First-principles data

[r²SCAN] Rh₂Cu₃ (R3̄m): average DOS within approximately ±0.2 eV of the Fermi level = 0.841 states/eV per atom, arithmetic mean of the Voigt and Reuss shear moduli = 88.52 GPa, E_Hill = 231.7 GPa, elastic stiffness coefficient c11 = 362.4 GPa, elastic stiffness coefficient c12 = 138.7 GPa, elastic stiffness coefficient c13 = 121.8 GPa
[TASK] Y₅C (R3̄m), +2.4% uniaxial strain parallel to [11̄00]: average DOS within approximately ±0.2 eV of the Fermi level = 1.041 states/eV per atom
[r²SCAN] Ta2AuNiCu2In2 (P-4m2): average DOS within approximately ±0.2 eV of the Fermi level = 0.487 states/eV per atom, arithmetic mean of the Voigt and Reuss shear moduli = 43.41 GPa, E_Hill = 119.9 GPa, elastic stiffness coefficient c11 = 242.8 GPa, elastic stiffness coefficient c12 = 102.7 GPa, elastic stiffness coefficient c13 = 158.2 GPa
[HSEsol] MoCr₃Al₂C₂ (P3m1), biaxially strained by +1% in the (101̄0) plane: average DOS within approximately ±0.2 eV of the Fermi level = 0.344 states/eV per atom, E_strain = 3.264 meV atom⁻¹, ⟨σ_∥⟩ (tension positive) = 4.792 GPa
[rSCAN] AlB2N2Sb (P3m1): average DOS within approximately ±0.2 eV of the Fermi level = 0.144 states/eV per atom
[HSE06] Zr2Nb3Te4 (Cm): average DOS within approximately ±0.2 eV of the Fermi level = 0.363 states/eV per atom
[HSE06] MoPtCo (P2₁/m): average DOS within approximately ±0.2 eV of the Fermi level = 0.472 states/eV per atom, spin polarization near the Fermi level = -15.20 %, largest atomic spin magnetic moment = 1.907 Bohr magnetons
[PBEsol] TiIrCoCu (F4̄3m): average DOS within approximately ±0.2 eV of the Fermi level = 1.147 states/eV per atom, average Fermi velocity = 2.089 10⁵ m/s, largest atomic spin magnetic moment = 0.514 Bohr magnetons
[LDA] HfZrB4 (P6/mmm), -3% biaxial strain in the (10-10) plane, other dimensions held: average DOS within approximately ±0.2 eV of the Fermi level = 0.096 states/eV per atom, E_strain = 40.51 meV atom⁻¹, ⟨σ_∥⟩ (tension positive) = -23.90 GPa
[r²SCAN] In₄AlN₄Sb (R3m), biaxially strained by +1% in the (0001) plane: average DOS within approximately ±0.2 eV of the Fermi level = 0.137 states/eV per atom, E_strain = 2.193 meV atom⁻¹, ⟨σ_∥⟩ (tension positive) = 2.114 GPa
[r²SCAN] RuFeNi4 (Pmmm): average DOS within approximately ±0.2 eV of the Fermi level = 0.932 states/eV per atom, spin polarization near the Fermi level = -18.65 %, largest atomic spin magnetic moment = 3.035 Bohr magnetons
[r²SCAN] Co₃NiAl₄ (Im3̄m): average DOS within approximately ±0.2 eV of the Fermi level = 0.337 states/eV per atom, spin polarization near the Fermi level = 45.73 %, largest atomic spin magnetic moment = 0.631 Bohr magnetons
[WC] HfSe (P6₃/mmc): average DOS within approximately ±0.2 eV of the Fermi level = 0.308 states/eV per atom
[r²SCAN] hexagonal Pt₂Si, [11̄00], [0001] shear strain component = +6.75%: average DOS within approximately ±0.2 eV of the Fermi level = 0.200 states/eV per atom, E_strain = 19.52 meV atom⁻¹, τ_shear = 6.198 GPa
[mBEEF] AgPt₇ (R3̄m): average DOS within approximately ±0.2 eV of the Fermi level = 1.508 states/eV per atom
[SOGGA] FePt₃Cd₂ (P4/mmm), in the FePt₃Zn₂ lattice: average DOS within approximately ±0.2 eV of the Fermi level = 0.599 states/eV per atom, spin polarization near the Fermi level = -53.12 %, largest atomic spin magnetic moment = 2.920 Bohr magnetons